Calculated properties

compound, space group, system, method, remark, result
wurtzite GaN with Hf on 18.8% of the cation sites and compensating vacancies on 6.25% of the cation sites, -, "stress-free, one quasi-random Ga36Hf9N48 cell, single domain", r2SCAN meta-GGA, the same calculation in r2SCAN+rVV10 missed its lab check, 31 component of the piezoelectric strain tensor d -2.6 pm/V; 15 component of the piezoelectric strain tensor d -3.3 pm/V
amorphous InGaZnO4 of low density (5.53 g/cm³), -, "H atom (neighbours Zn at 1.66 Å (which has 3 O), Ga at 1.67 Å (3 O); nearest O at 2.80 and 2.83 Å) at an O vacancy holding one H (charge +1; as H on metal; the missing O was bonded to 1 Ga and 2 Zn; nearest metals Ga at 1.7 Å, Zn at 2.0 Å, Ga at 3.0 Å, Zn at 3.1 Å and Ga at 3.7 Å)", LAK on r²SCAN geometries, "such values missed their lab check, which had only other elements; a learned potential made the glass", quadrupolar coupling C_Q(²H) 0.079 MHz; electric field gradient asymmetry parameter 0.33
palladium(IV) fluoride, Fdd2, -, rev-vdW-DF2, -, "top of the phonon spectrum, neglecting LO/TO splitting 637 cm-1; zero-point energy 0.057 eV per atom; vibrational entropy S_vib(298 K), per mol f.u. 117.4 J/(mol K)"
bare (100)-oriented silicon surface with asymmetric dimers in a primitive (2×2) pattern, -, "surface Si atom (bonded to 3 Si, and to B of the adsorbate; 0.1 Å below the adsorbate-free surface's top heavy atom) beside intact adsorbed BMe3, θ = 0.85 nm⁻²", r²SCAN on r²SCAN+rVV10 geometries, "at best metastable, as a reacted form is lower", "Bader charge on Si in the ground state 0.39 e; Bader charge on core-ionised Si, counting the hole's positive charge -0.99 e"
gas-phase electron-impact dissociative ionization WHF2 + e⁻ → F⁺ + WHF + 2e⁻, -, -, r²SCAN-D4//ωB97X-D3(BJ), not checked against measurements; a ground state's spin is unsure, thermodynamic threshold (T = 0 K) 23.43 eV
perovskite compound CaTiO3, -, "pseudomorphic (110) layer, equibiaxial strain 0%, crystal symmetry P-1, pseudocubic axis convention a ≤ b", PBEsol on r²SCAN+rVV10 geometries, not checked against measurements, site-averaged aa component of the O Born effective charge tensor -3.14 e; bb component of the Born effective charge tensor averaged over O sites -3.14 e; mean Z*cc(O) -3.15 e
adsorbate-free CoSi2(111) cut to expose an intact Si-Co-Si sandwich layer, -, "N atom (bonded to 2 C and Zr) of intact adsorbed Zr(NMe2)4, θ = 0.91 nm⁻²", r²SCAN+rVV10, -, r(N-C) 1.45 angstrom; r(N-Zr) 2.09 angstrom; height relative to the topmost heavy atom of the surface before adsorption 3.9 angstrom
β-Si3N4(0001) with 6.0 NH2 and 6.0 NH per nm², -, "O atom (in C6O6W; bonded to C; 5.8 Å above the adsorbate-free surface's top heavy atom) of reacted W(CO)6 (turned into C6H2NO6W (with NH2 from the slab, on Si)), coverage 0.67 per nm²", PBEsol ΔSCF on r²SCAN+rVV10 geometries, "its lab check passed, but had no case like this; other products may be lower", "O 1s BE (vs. E_vac of the adsorbate-free surface, one-point calibration to experiment) 536.72 eV"
bare Cu(111), -, "reaction HCOOH → O2CH* + H* (by O-H scission), 0.88 nm² cell", r²SCAN+rVV10, not checked against measurements, E(adsorbed products) − E(separated reactants) -1.17 eV
the gas-phase dissociative ionization e⁻ + WHF5 → WF5 + H⁺ + 2 e⁻, -, -, PBE0-D3(BJ)//ωB97X-D3(BJ), not checked against measurements, thermodynamic threshold (T = 0 K) 15.60 eV
"wurtzite AlN with La on 25% of the cation sites, with the dopants filling adjacent basal planes in turn", -, "stress-free, Al36La12N48 cell, uniform polarization reversal through the layered hexagonal structure", GGA-PBEsol, not checked against measurements; the saddle didn't fully converge, ferroelectric switching barrier 266.0 meV per formula unit
gas-phase dissociative electron attachment e⁻ + SiMeI3 → SiMeI2 + I⁻, -, -, PBE0-D3(BJ)//ωB97X-D3(BJ), not checked against measurements, thermodynamic threshold (T = 0 K) 0.05 eV